{"compound": "pyrite FeS2", "space_group": "Pa-3", "method": "revPBE", "electronic permittivity": 20.4, "experimental value": "electronic permittivity = 19.8 (298 K)"}